1. tetragonal Na2BaPa2O7 [I4/mmm, tetragonal]: r2SCAN shifted to the HSE06 gap refractive index perpendicular to the c axis at 589 nm 1.89, refractive index at 589 nm for light polarized along c 1.93